Within HSEsol, monoclinic ScBeZnMgNaSe5 (space group Pm, No. 6) is found to have a theoretical energy band gap of 2.23 eV.

Within HSE06, monoclinic Cu2TeSe2 (space group C2, No. 5) is found to have a theoretical energy band gap of 0.43 eV.

Within HSE06, trigonal CdTl2O2 (space group P-3m1, No. 164) is found to have a theoretical energy band gap of 1.18 eV.

Tl2Ge7S8 (space group P21/c) was studied in HSE06, where its theoretical energy band gap equals 1.44 eV.

orthorhombic Sc2Ba6Te3O18 (space group Immm, No. 71) was studied in r²SCAN, where its theoretical energy band gap equals 3.86 eV.

trigonal ZnCl2 (space group P-3m1, No. 164) was studied in HSE06+D3, where its theoretical energy band gap equals 5.85 eV.

Within G0W0 with spin-orbit coupling, AgAu2Sc2InO6 (space group C2/m) is found to have a theoretical energy band gap of 3.00 eV.

Within r²SCAN, orthorhombic Ta4BC3 (space group Cmcm, No. 63) is found to have a theoretical energy band gap of 0.00 eV.

tetragonal ReNd2O5 (space group I4/m, No. 87) was studied in HSE06 (remark: 4f levels left out), where its theoretical energy band gap equals 2.09 eV.

Within evGW0, monoclinic Al6Ga5Mg2Li11O24 (space group C2/m, No. 12) is found to have a theoretical energy band gap of 8.44 eV.

Within evGW0, chalcopyrite CdSiAs2 is found to have a theoretical energy band gap of 1.60 eV. In experiments on CdSiAs2 (I-42d), the band gap is 1.52 eV.

orthorhombic Sc4Se3SCl4 (space group Cmm2, No. 35) was studied in r2SCAN+D4, where its theoretical energy band gap equals 1.81 eV.